First-principles data

isolated neutral Cr–Nb diatomic system, Φ = V/VC, with VC the bare-nucleus Coulomb repulsion, lowest electronic state found by scalar-relativistic r²SCAN (remark: not checked against measurements) → screening function (2 Å apart) -0.000230